DFT results

1. CHOH adsorbed on Ir(211) precovered with 1.6 (MeCp) per nm², 1.82 nm² cell: r2SCAN+rVV10//rev-vdW-DF2 (remark: the same calculation in rev-vdW-DF2 missed its lab check on clean surfaces) formation energy (gas-phase references: CH4, H2O, H2) 0.45 eV
2. Cu(CH3C(O)CHC(CH2)O)(acac) adsorbed on Al/Cu-terminated θ-CuAl2(101), acac: acetylacetonate: RPBE//rev-vdW-DF2 (remark: the same calculation in rev-vdW-DF2 missed its lab check; some starts fell apart, so it may be short-lived) formation energy referenced to solid Cu and gas-phase CH4, H2O and H2 11.94 eV
3. CHCCHCHCHCCH on Rh(100): RPBE//rev-vdW-DF2 (remark: the same calculation in rev-vdW-DF2 missed its lab check) E_f (vs. CH4(g), H2(g)) 7.89 eV